Computed values

[B1WC] LiHfPtIn intermetallic in F-43m: calculated lowest direct bandgap = 2.556 eV
[PBEsol0] magnesium cadmium zinc oxide (MgCdZnO3) in P3m1: calculated lowest direct bandgap = 2.611 eV
[HSE] Rb2AuCuSe2 in C2/m, +2% uniaxial strain along [001]: calculated lowest direct bandgap = 2.456 eV
[vdW-DF-C09] barium iridium hydride (Ba2IrH5) in I4mm: calculated lowest direct bandgap = 0.373 eV
[r2SCAN+D4+SOC] cesium rubidium cadmium phosphide (CsRbCd2P2) in P4mm, +1.6% biaxial strain parallel to (001), zero out-of-plane strain: calculated lowest direct bandgap = 0.788 eV
[HSE] Cl2HgSb2Te2 in C2/m: calculated lowest direct bandgap = 1.052 eV
[HSE06+D3(BJ)] 3R-WS2 in R3m, at 2 GPa: calculated lowest direct bandgap = 2.582 eV; vs experiment: WS2 (3R, R3m) at ambient pressure: smallest direct gap = 2.06 eV (77 K, A exciton transition energy, exciton binding not added)
[r²SCAN] calcium indium gallium telluride (Ca2In3GaTe8) in Pm, (010) in-plane biaxial strain of +1.2%: calculated lowest direct bandgap = 1.315 eV